Calculated properties

| Formula | Method | Remark | Result |
|---|---|---|---|
| amorphous Ge<sub>15</sub>Si<sub>19</sub>Se<sub>54</sub>S<sub>12</sub> | r2SCAN+rVV10 | a learned potential made the glass | mass density 3.381 g/cm3; tensile modulus 14.0 GPa; average atomic coordination 2.66; bond length averaged over all bonds 2.302 Å; ΔE<sub>f</sub> -0.354 eV/atom |
| amorphous Ge<sub>30</sub>Sb<sub>22</sub>Te<sub>34.6</sub>S<sub>13.4</sub> | r2SCAN+D3 | a learned potential made the glass | formation energy E<sub>f</sub> -0.0125 eV/atom |